Computed values

crystal & space group & case & theory & remark & result \\
\hline
NaLiSn2Br6 & R3 & neutral Br vacancy (site 2 of 2), 30-atom cell & GW (G0W0@r2SCAN) & doubtful & computed widest gap in the density of states around E$_F$ 1.512 eV \\
Ti2Co3Al & Cmmm & (100) surface, 4.1 Å film & r²SCAN & doubtful & computed bandgap 0.00 eV \\
Fe3O4 & I41/amd & Li substituting for Fe (4-fold site), 1 in 12 & HSE06 & - & net spin magnetic moment per cell 53 μB; maximum local spin moment 4.150 μB \\
MgSc$_{14}$Hf & P4/mmm, tetragonal & neutral Sc vacancy (V$_{Sc}$) (site 5 of 5), 32-atom cell & r²SCAN & - & avg. 1NN radial relaxation around the defect (+ outward, − inward) -0.002 Å; largest atomic shift in the host crystal 0.144 Å \\
SrRhCoAs$_2$(100) & I$\bar{4}$m2, tetragonal & 3.9 Å film & HSE12 & doubtful & WF 4.75 eV \\
Y$_4$Al$_2$O(100) & I4/mmm, tetragonal & 9.1 Å film & PBEsol & - & γ$_{surf}$ 1.19 J/m^2 \\
Fe$_{10}$Si & - & thin film exposing the (100) face, about 10 Å thick, with Ni for the outermost Fe & HSE06 & - & density of states within about 0.2 eV of the Fermi energy 0.286 states/eV per atom; spin polarisation of the electronic states near the Fermi level -29.53 %; maximum local spin moment 3.199 μB \\
LaRhGa(100) & P4/nmm, tetragonal & 8.6 Å film & PBEsol & - & WF 3.32 eV \\
Cu$_5$Co$_2$PtNi$_6$ & Cm, monoclinic & - & PBEsol & - & density 10.47 g/cm3; mean distance to the closest neighbouring atom 2.446 Å; unit-cell parameter a 20.78 Å; cell parameter along the b axis 2.534 Å; unit-cell parameter c 5.949 Å; β (conventional cell) 95.42 degrees \\
SrMg$_6$Ag$_2$ & P4/mmm, tetragonal & - & r²SCAN & - & density of states within about 0.4 eV of the Fermi energy 0.400 states/eV per atom \\
Fe$_2$PtAu & P4/mmm, tetragonal & - & SevenNet-l3i5 (machine-learned potential) & without LO-TO splitting & maximum zone-center phonon frequency (no LO-TO splitting) 286 1/cm \\
PtSeTe(010) & P2$_1$/m, monoclinic & 3.9 Å film & PBEsol & - & density of states within about 0.2 eV of the Fermi energy 0.659 states/eV per atom \\
PtPdAgB(11$\bar{2}$0) & R3m, rhombohedral & 6.1 Å film & BLYP & doubtful & density of states within about 0.2 eV of the Fermi energy 0.266 states/eV per atom \\
NaLiBe$_2$As$_2$(11$\bar{2}$0) & P$\bar{3}$m1, trigonal & 7.6 Å film & TASK & - & CBM depth below vacuum 2.23 eV \\
PtNiAl$_3$ & P3m1, trigonal & - & SCAN+rVV10 & - & density of states within about 0.4 eV of the Fermi energy 0.228 states/eV per atom \\
TaNb$_3$AsP$_3$ & C2, monoclinic & - & r2SCAN+rVV10 & doubtful: it includes the strain energy of another functional's geometry & heat of formation -0.98 eV per atom \\
Ta$_2$WMn(110) & Fm$\bar{3}$m, cubic & 11.1 Å film & r²SCAN & - & density of states within about 0.2 eV of the Fermi energy 0.691 states/eV per atom; spin polarisation of the electronic states near the Fermi level -21.01 %; maximum local spin moment 3.648 μB \\
Hf$_2$NbAl(010) & Cmcm, orthorhombic & 14.8 Å film & HSE06 & doubtful: it includes the strain energy of another functional's geometry & γ$_{surf}$ 2.25 J/m^2 \\
Y$_5$HfN$_6$(010) & C2/m, monoclinic & 5.1 Å film & r²SCAN & - & density of states within about 0.2 eV of the Fermi energy 0.240 states/eV per atom \\
Sr$_2$AuIn$_3$ & Cm, monoclinic & - & PET-OMat-S (machine-learned potential) & - & volume per atom 28.9 A^3/atom \\
ordered CdSe$_{0.25}$Te$_{0.75}$ & Pc, monoclinic & Bi on the Te site (Bi$_{Te}$) (site 2 of 3), 1 in 12 & HSE06 & doubtful & computed widest gap in the density of states around E$_F$ 0.385 eV; net spin magnetic moment per cell 1 μB; maximum local spin moment 0.307 μB \\
UCuBi2 & P4/nmm & - & PBEsol & not the ground state & magnetic moment per atom 0.60 μ_B/atom \\
ordered BeSn$_{0.5}$Si$_{0.5}$SbAs & P1, #1 & - & PBEsol & - & isotropic shear modulus μ (Hill approximation) 40.99 GPa; modulus of elasticity (Hill average) 101.4 GPa; highest Gamma-point phonon wavenumber of the calculated cell 544.0 1/cm; mixing enthalpy with respect to I$\bar{4}$ Be$_2$SnSiAs$_4$ and I$\bar{4}$ Be$_2$SnSiSb$_4$ 14.40 meV atom⁻¹; isotropic Poisson ratio (VRH) 0.237; longitudinal sound speed in the polycrystalline material 4.858 km/s \\
La$_3$Zn$_2$Ga & P4/mmm, tetragonal & - & PBEsol & - & density of states within about 0.4 eV of the Fermi energy 0.894 states/eV per atom \\